DFT results

With HSE06 (relaxed in HSE06), we obtain for F occupying the oxygen site in a-InGaZnO4 (O site, original bond lengths 2.02 Å (Ga) and 2.11, 2.16, 2.29 Å (In)) (remark: a learned potential made the glass; not checked against measurements; one site in one model) a (+/-) thermodynamic transition level below the conduction band edge of -1.40 eV. With harmonic transition-state theory on r²SCAN+rVV10//rev-vdW-DF2, we obtain for N2H4* → 2 NH2* on Br-precovered Mo(110) (3.6 Br/nm²) (surface cell area 1.12 nm²) (remark: the same calculation in rev-vdW-DF2 missed its lab check on clean surfaces' barriers; any barrier to entering the layer is left out) a log10(s_r) at 300 °C, with s_r the reactive sticking coefficient without blocking by the layer of 0.0. With r²SCAN-D4//PBE0-D3(BJ), we obtain for the gas-phase reaction Si2H6 → SiH3SiH2 + H (remark: not checked against measurements) a heat of reaction, ΔH, at 298 K of 354.0 kJ mol⁻¹. With transition-state theory on HSE06-D3(BJ)//r²SCAN+rVV10, we obtain for the etch step (*O)2SiF2 + HF(g) → (*O)SiF3 + *OH (HF breaking the Si-O back bond, with a neighbouring group of the surface as the proton's relay) on amorphous SiO2 with an OH coverage of 4.1 nm⁻² (bonded neighbors of one Si in the initial state: F (1.58 Å), F (1.58 Å), O (1.59 Å), O (1.61 Å), lateral cell area 1.45 nm²) (remark: r2SCAN+rVV10 missed its lab check on barriers; one patch of a glass that a learned potential made; one site of one small amorphous model; the surface is metastable, as it has a lower form) a log10 of the reaction rate per free site (s⁻¹) from the gas at 1 Torr and 25 °C of -29.7, a log10 of the reaction rate per free site (s⁻¹) from the gas at 1 Torr and 250 °C of -16.0, a log10 of the reaction rate per free site (s⁻¹) from the gas at 1 Torr and 600 °C of -8.6, a log10 of the first-order rate constant in s⁻¹ for reaction of the adsorbed reactant at 25 °C of -28.4, a log10 of the first-order rate constant in s⁻¹ for reaction of the adsorbed reactant at 250 °C of -10.9 and a log10 of the first-order rate constant in s⁻¹ for reaction of the adsorbed reactant at 600 °C of -1.6. Calculations on the reaction Si-H* + ZrCl4 → Si-ZrCl3* + HCl (ligand exchange on a hydrogen-ended surface) on Si(100)-(2×1), with one H on each dimer atom (1.18 nm² cell) with transition-state theory on rev-vdW-DF2//r²SCAN+rVV10 (remark: not checked against measurements; the products lie above the transition state) yield a log₁₀ of the first-order rate constant for reaction from the adsorbed state, in s⁻¹, at 300 °C of -0.4 and a log₁₀ of the first-order rate constant for reaction from the adsorbed state, in s⁻¹, at 400 °C of 1.6. Calculations on the complex of an interstitial B atom and a substitutional F_Cu defect in Cu (#225) (supercell with 108 lattice sites) with r²SCAN (remark: not checked against measurements; the lone B has another site of nearly the same energy; the interaction reaches far, so further shells and periodic images may matter; only an order of magnitude, with no vibrational entropy) yield a common logarithm of the equilibrium pair formation constant at 100 °C (pairs over the product of unbound solutes, each normalised per host atom, at infinite dilution) of 12.8 and a common logarithm of the equilibrium pair formation constant at 400 °C (pairs over the product of unbound solutes, each normalised per host atom, at infinite dilution) of 6.8. With CCSD(T)//ωB97X-D3(BJ), we obtain for the gas-phase ion-pair formation e⁻ + SiMe(NEt2) → Si(NEt2)⁺ + CH3⁻ + e⁻ (remark: not checked against measurements) a thermochemical threshold at 0 K of 9.12 eV. With PBEsol, we obtain for the O adatom on the (111) surface of Rh (#225) (fcc-site O* at the step with bonds to 2 Rh(edge) and 1 Rh(terrace), 1 O* per 8.0 Å of close-packed B step (triangular microfacet), unreconstructed vicinal (332), 12.3 Å terraces) (remark: converged only to about 0.04 eV) a work function minus that of the bare surface of 0.26 eV. With PBEsol, we obtain for Fe_{i} migration in 4H-SiC (path: the lowest for long-range travel within one plane, charge 0) (remark: a rival form or path lies close; not checked against measurements) a migration volume (positive if pressure raises the barrier) of 4.9 Å^3. With transition-state theory on rev-vdW-DF2//r²SCAN+rVV10, we obtain for the reaction (O)2Hf(NEtMe)2* + H2O → (O)2Hf(NEtMe)(OH)* + HNEtMe (co-reactant's ligand exchange; following O-H* + Hf(NEtMe)4 → O-Hf(NEtMe)3* + HNEtMe and then O-H* + O-Hf(NEtMe)3* → (O)2Hf(NEtMe)2* + HNEtMe; the grafted Hf is bonded to three O of the surface) on hydroxylated m-HfO2(-111) with 2.3 terminal and 2.3 bridging OH groups per nm² (1.31 nm² surface cell) (remark: r2SCAN+rVV10 missed its lab check on barriers; the products lie above the transition state) a log₁₀ of the first-order rate constant for reaction from the adsorbed state, in s⁻¹, at 100 °C of 4.9, a log₁₀ of the first-order rate constant for reaction from the adsorbed state, in s⁻¹, at 200 °C of 6.6, a log₁₀ of the first-order rate constant for reaction from the adsorbed state, in s⁻¹, at 300 °C of 7.7 and a log₁₀ of the first-order rate constant for reaction from the adsorbed state, in s⁻¹, at 400 °C of 8.5. With r²SCAN molecular dynamics, we obtain for one impact of a neutral 15 eV He atom on clean (100) surface of tungsten (normal incidence, impact parameters 1.08 Å to top-layer W and 1.44 Å to W at depth 1.5 Å, slab at 0 K, depth measured from the topmost host atom, positive inward) (remark: one trajectory, not a mean) an E_k(projectile) at t = 0.5 fs of 14.97 eV, an E_k(projectile) at t = 2.9 fs of 14.90 eV, an E_k(projectile) at t = 5.3 fs of 14.70 eV, an E_k(projectile) at t = 7.8 fs of 13.87 eV, an E_k(projectile) at t = 10.5 fs of 9.40 eV and an E_k(projectile) at t = 13.6 fs of 10.51 eV. Calculations on r-TiO2 (rutile phase) ((101) film strained 25% of the way to the lattice of MoO2, space group P1, the ideal rutile cell's axes) with r²SCAN+rVV10 (remark: not checked against measurements; its symmetry isn't settled) yield a lattice parameter a of 4.590 Å, a cell parameter along the b axis of 4.650 Å, a unit cell parameter c of 2.943 Å, a formula unit volume V_fu of 31.41 Å^3 and a maximum angular distortion of the unit cell from 90° of 0.7 deg. With ωB97M-V//r²SCAN+rVV10, we obtain for the reaction Y* + 3 F* + SiCl4(g) → Y vacancy + YF2Cl(g) + SiFCl3(g) at a top Y atom (originally bonded to 8 F) on YF3 (010) surface (1.66 nm² surface cell) (remark: r2SCAN+rVV10 missed its lab check on which materials etch) an energy change of the overall reaction per etched atom of 6.13 eV. With transition-state theory on HSE06-D3(BJ)//r²SCAN+rVV10, we obtain for the reaction O-H* + HfCl4 → O-HfCl3* + HCl at a full inhibitor layer of aniline (bound by aniline + OH* → C6H6N* + H2O; 4.5 per nm²), less one molecule per cell, on amorphous Al2O3 with 7.2 OH per nm² (1.11 nm² cell, gas at 10 Pa) (remark: not checked against measurements; a higher saddle may lie on the way; from a constrained structure, not a true saddle; one patch of a glass that a learned potential made; the slab has a lower form; with estimated vibrations) an Arrhenius activation energy for reaction from the adsorbed state (250 °C) of 1.00 eV, a base-10 logarithm of the unimolecular rate constant from the adsorbed state in s⁻¹ at 250 °C of 3.5 and a log10 of the reactive sticking coefficient at 250 °C of 0.0. Calculations on CH3CH2CH2* → CH3CH2CH* + H* on Si-terminated TiSi(210) (b < c < a) with RPBE//rev-vdW-DF2 (remark: the barrier may be too low, as DFT didn't follow the whole path) yield a barrier height from the adsorbed reactant to the transition state of 0.73 eV. Calculations on CC(O)CC(CF3)O adspecies on the Al termination of CuAl2(001) (theta phase) with r²SCAN+rVV10//rev-vdW-DF2 (remark: the same calculation in rev-vdW-DF2 missed its lab check; the surface itself rearranges) yield an energy of formation from CH4(g), H2O(g), HF(g) and H2(g) of 8.22 eV. With PBEsol, we obtain for rutile TiO2 with 2 Ti replaced by Zn and 4 by Ta in a supercell of 12 formula units (lowest arrangement found, stress-free, space group Cmm2, the ideal rutile cell's axes a ≤ b) (remark: not checked against measurements) a lattice parameter a of 4.660 Å, a cell parameter along the b axis of 4.660 Å, a unit cell parameter c of 3.018 Å, a formula unit volume V_fu of 32.77 Å^3 and a maximum angular distortion of the unit cell from 90° of 0.3 deg. With HSE06, we obtain for the H–Si complex (H_{i}–Si_{La}) in hexagonal La2O3 (energetically preferred configuration in each charge state) (remark: not checked against measurements) a thermodynamic transition level ε(+2/0) relative to the valence band maximum at a hydrostatic volumetric strain of -1.5% of 3.537 eV, a thermodynamic transition level ε(+2/0) relative to the valence band maximum at a hydrostatic volumetric strain of +1.5% of 3.566 eV, a thermodynamic transition level ε(+2/0) relative to the valence band maximum under -2% biaxial strain in the (001) plane of 3.557 eV, a thermodynamic transition level ε(+2/0) relative to the valence band maximum under +2% biaxial strain in the (001) plane of 3.460 eV, an ε(+2/0) − E_VBM for the lowest-energy orientation under [100] uniaxial stress at -1% strain of 3.528 eV and an ε(+2/0) − E_VBM for the lowest-energy orientation under [100] uniaxial stress at +1% strain of 3.546 eV. Calculations on a Ga atom (bonded to 4 O; 2.37 Å from the defect) at interstitial H (charge -1; as a hydroxyl; nearest metals Ga at 2.4 Å, In at 2.7 Å, In at 2.8 Å, Zn at 3.0 Å and In at 3.0 Å) in In-Ga-Zn oxide (amorphous, 1:1:2 metal atomic ratio) with HSE06 on r²SCAN geometries (remark: such values missed their lab check; a learned potential made the glass; it may ionize in a larger cell; metals trap two of the electrons, and in HSE06 such forms are almost never as stable as charge +1; includes a lasting rearrangement of the glass) yield a C_Q(⁷¹Ga) of -17.6 MHz. Calculations on polar orthorhombic (space group No. 29) Hf0.5Zr0.5O2 co-substituted with Al (12.5% of cation sites) and Ce (6.25% of cation sites) plus compensating O-site vacancies (3.12% of O sites) (fully relaxed (zero stress), one Hf13Zr13Al4Ce2O62 SQS realization, single ferroelectric domain, Voigt axes 1 ∥ long lattice vector and 3 ∥ P counted from fluorite) with HSE06 (remark: not checked against measurements; the polar phase is strongly distorted) yield an e33 of -2.50 C/m², an e31 of -3.10 C/m², an e32 of -2.87 C/m², an e15 of -0.34 C/m² and an e24 of 0.74 C/m². With RPBE-D3(0) on r²SCAN+rVV10 geometries, we obtain for one N2 molecule on free-standing monolayer h-BN with a ten-atom hole (two fused rings) whose 8 rim atoms each carry one H (the relaxed defect's two sides differ, and one is called the upper) (remark: r2SCAN+rVV10 missed its lab check on the few such cases measured; partly strain, at r2SCAN+rVV10's lattice constant) a barrier to pass through the sheet from its physisorption well on the upper side of 0.11 eV. Calculations on Sb on Zn's site in wurtzite ZnO (P63mc) (charge +3, atom: Zn with 3 O at 1.90 Å, 5.4 Å from the defect) with HSE06 ΔSCF on r²SCAN geometries (remark: such values missed their lab check, which had only other elements) yield a Zn 2p core-level shift relative to the perfect crystal of 1.72 eV. With B2GP-PLYP-D3(BJ)//ωB97X-D3(BJ), we obtain for gaseous Zr(NEt2)4 (name: tetrakis(diethylamido)zirconium) (remark: not checked against measurements) a first vertical ionization energy of 7.06 eV and an adiabatic ionisation potential (AIP) of 6.59 eV. Calculations on the reaction CH3N(CH3)CH2CHN(CH3)CH3* → CH3N(CH3)CH2CN(CH3)CH3* + H* on Al/Ni-terminated NiAl(110) with harmonic transition-state theory on rev-vdW-DF2 (remark: this method missed its lab check on barriers) yield a log10 of the rate constant of the forward reaction in s⁻¹ at 200 °C of 4.8, a log10 of the rate constant of the forward reaction in s⁻¹ at 300 °C of 6.3, a log10 of the rate constant of the forward reaction in s⁻¹ at 400 °C of 7.4 and a 300 °C reverse rate constant per site at unit coverages, log10(k/s⁻¹) of 7.1.